DFT results

Within transition-state theory on ωB97M(2)//PBE0-D3(BJ) with Lindemann falloff, the gas-phase reaction Rh(EtCp)(cod) → Rh(CH3)(cod) + cyclo[C(CH2)CHCHCHCH] (cod: 1,5-cyclooctadiene) (remark: the same calculation in ωB97M-V missed its lab check on main-group rates; the saddle lies below the separated products; a bond opens before this saddle, over an unknown barrier) is found to have a log10 of an upper bound on the rate constant in s⁻¹ at 300 °C, in 100 Pa of N$_2$ of -13.0. Within a collision-limit estimate on ωB97M(2)//PBE0-D3(BJ) with Lindemann falloff, the gas-phase reaction Ru(dmbd)(CO)3 → Ru(dmbd)(CO)2 + CO (dmbd: 2,3-dimethylbutadiene) (remark: not checked against measurements) is found to have a log10 of an upper bound on the rate constant in s⁻¹ at 300 °C, in 100 Pa of N$_2$ of 2.4. the gas-phase reaction O2 → 2 O was studied in a collision-limit estimate on ωB97M(2)//PBE0-D3(BJ) with Lindemann falloff (remark: not checked against measurements), where its log10 of an upper bound on the rate constant in s⁻¹ at 300 °C, in 100 Pa of N$_2$ equals -38.4. the gas-phase reaction PtF5 → PtF4 + F was studied in a collision-limit estimate on r2SCAN-D4//PBE0-D3(BJ) with Lindemann falloff (remark: not checked against measurements; spin-orbit coupling is treated only roughly), where its log10 of an upper bound on the rate constant in s⁻¹ at 300 °C, in 100 Pa of N$_2$ equals 0.6. the gas-phase reaction Rh(MeCp)(chd) → Rh(MeCp) + chd (chd: 1,3-cyclohexadiene) was studied in a collision-limit estimate on CCSD(T)//PBE0-D3(BJ) with Lindemann falloff (remark: not checked against measurements; the products need a change of spin), where its log10 of an upper bound on the rate constant in s⁻¹ at 300 °C, in 100 Pa of N$_2$ equals -12.2. Within a collision-limit estimate on ωB97M-V//PBE0-D3(BJ) with Lindemann falloff, the gas-phase reaction Al(iPr-amd)Cl2 → Al(CH3CH(CH3)NC(CH3)NCHCH3)Cl2 + CH3 (iPr-amd: N,N'-diisopropylacetamidinate) (remark: not checked against measurements) is found to have a log10 of an upper bound on the rate constant in s⁻¹ at 300 °C, in 100 Pa of N$_2$ of -10.5. the gas-phase reaction Al(CH3CH(CH2)CH3)2(MeCp) → Al(CH3CH(CH2)CH3)(CH3CHCH2)(MeCp) + CH3 was studied in a collision-limit estimate on r2SCAN-D4//PBE0-D3(BJ) with Lindemann falloff (remark: not checked against measurements), where its log10 of an upper bound on the rate constant in s⁻¹ at 300 °C, in 100 Pa of N$_2$ equals -7.5. the gas-phase reaction Al(EtCp)(CH3)2 → Al(cyclo[C(CH2)CHCHCHCH])(CH3)2 + CH3 was studied in a collision-limit estimate on r2SCAN-D4//PBE0-D3(BJ) with Lindemann falloff (remark: not checked against measurements), where its log10 of an upper bound on the rate constant in s⁻¹ at 300 °C, in 100 Pa of N$_2$ equals -6.2. Within transition-state theory on CCSD(T)//PBE0-D3(BJ) with Lindemann falloff, the gas-phase reaction Al(iPr-amd)I2 → Al(CH3)I2 + CH3CH(CH3)NC(CH3)NCHCH3 (iPr-amd: N,N'-diisopropylacetamidinate) (remark: the same calculation in ωB97M-V missed its lab check on main-group rates; the saddle lies below the separated products; a bond opens before this saddle, over an unknown barrier) is found to have a log10 of an upper bound on the rate constant in s⁻¹ at 300 °C, in 100 Pa of N$_2$ of -12.0. Within a collision-limit estimate on ωB97M(2)//PBE0-D3(BJ) with Lindemann falloff, the gas-phase reaction HfBr3 → HfBr2 + Br (remark: not checked against measurements) is found to have a log10 of an upper bound on the rate constant in s⁻¹ at 300 °C, in 100 Pa of N$_2$ of -25.3. the gas-phase reaction CH2CCHC(CH2)OH → CH2CCHC(CH2)O + H was studied in a collision-limit estimate on ωB97M(2)//PBE0-D3(BJ) with Lindemann falloff (remark: not checked against measurements), where its log10 of an upper bound on the rate constant in s⁻¹ at 300 °C, in 100 Pa of N$_2$ equals -15.2. the gas-phase reaction CH3N(CH3)CHCH2 → CH3NCHCH2 + CH3 was studied in a collision-limit estimate on PBE0-D3(BJ) with Lindemann falloff (remark: not checked against measurements), where its log10 of an upper bound on the rate constant in s⁻¹ at 300 °C, in 100 Pa of N$_2$ equals -6.9. the gas-phase reaction Ir(EtCp)(CO)2 → Ir(CO)2 + EtCp was studied in a collision-limit estimate on ωB97M(2)//PBE0-D3(BJ) with Lindemann falloff (remark: not checked against measurements; far from the other functionals; spin-orbit coupling is treated only roughly), where its log10 of an upper bound on the rate constant in s⁻¹ at 300 °C, in 100 Pa of N$_2$ equals -19.5. Within a collision-limit estimate on ωB97M(2)//PBE0-D3(BJ) with Lindemann falloff, the gas-phase reaction Al(C2H5)2(CH3O) → Al(C2H5)(CH3O) + C2H5 (remark: not checked against measurements) is found to have a log10 of an upper bound on the rate constant in s⁻¹ at 300 °C, in 100 Pa of N$_2$ of -9.5. Within a collision-limit estimate on r2SCAN-D4//PBE0-D3(BJ) with Lindemann falloff, the gas-phase reaction MoOCl3 → MoCl3 + O (remark: not checked against measurements) is found to have a log10 of an upper bound on the rate constant in s⁻¹ at 300 °C, in 100 Pa of N$_2$ of -39.1. the gas-phase reaction MoO2F → MoO2 + F was studied in a collision-limit estimate on ωB97M(2)//PBE0-D3(BJ) with Lindemann falloff (remark: not checked against measurements), where its log10 of an upper bound on the rate constant in s⁻¹ at 300 °C, in 100 Pa of N$_2$ equals -38.1. the gas-phase reaction Al(N(CH3)2)2(MeCp) → AlH(N(CH3)2)2 + cyclo[C(CH2)CHCHCHCH] was studied in transition-state theory on ωB97M-V//PBE0-D3(BJ) with Lindemann falloff (remark: this method missed its lab check on main-group rates; a bond opens before this saddle, over an unknown barrier), where its log10 of an upper bound on the rate constant in s⁻¹ at 300 °C, in 100 Pa of N$_2$ equals -6.5. the gas-phase reaction Mo((CH3)3CN)2Cl2 → Mo(CH3C(CH3)N)((CH3)3CN)Cl2 + CH3 was studied in a collision-limit estimate on ωB97M-V//PBE0-D3(BJ) with Lindemann falloff (remark: not checked against measurements), where its log10 of an upper bound on the rate constant in s⁻¹ at 300 °C, in 100 Pa of N$_2$ equals -2.6. Within a collision-limit estimate on ωB97M(2)//PBE0-D3(BJ) with Lindemann falloff, the gas-phase reaction RuF4 → RuF3 + F (remark: not checked against measurements) is found to have a log10 of an upper bound on the rate constant in s⁻¹ at 300 °C, in 100 Pa of N$_2$ of -14.9. Within a collision-limit estimate on PBE0-D3(BJ) with Lindemann falloff, the gas-phase reaction cymene → cyclo[C(CH3)CHCHC(CHCH3)CHCH] + CH3 (cymene: p-cymene) (remark: not checked against measurements) is found to have a log10 of an upper bound on the rate constant in s⁻¹ at 300 °C, in 100 Pa of N$_2$ of -8.7. the gas-phase reaction Al(iPr-amd)(CH3)2 → Al(CH3)3 + CH3CH(CH3)NCNCH(CH3)CH3 (iPr-amd: N,N'-diisopropylacetamidinate) was studied in transition-state theory on ωB97M(2)//PBE0-D3(BJ) with Lindemann falloff (remark: the same calculation in ωB97M-V missed its lab check on main-group rates; the saddle lies below the separated products; a bond opens before this saddle, over an unknown barrier), where its log10 of an upper bound on the rate constant in s⁻¹ at 300 °C, in 100 Pa of N$_2$ equals -9.7. Within a collision-limit estimate on PBE0-D3(BJ) with Lindemann falloff, the gas-phase reaction WOCl4 → WOCl3 + Cl (remark: not checked against measurements) is found to have a log10 of an upper bound on the rate constant in s⁻¹ at 300 °C, in 100 Pa of N$_2$ of -8.6. Within a collision-limit estimate on ωB97M(2)//PBE0-D3(BJ) with Lindemann falloff, the gas-phase reaction CoCp2 → CoCp + Cp (remark: not checked against measurements; far from the other functionals; a ground state's spin is unsure) is found to have a log10 of an upper bound on the rate constant in s⁻¹ at 300 °C, in 100 Pa of N$_2$ of -21.5. the gas-phase reaction MoOF → MoF + O was studied in a collision-limit estimate on PBE0-D3(BJ) with Lindemann falloff (remark: not checked against measurements), where its log10 of an upper bound on the rate constant in s⁻¹ at 300 °C, in 100 Pa of N$_2$ equals -44.9.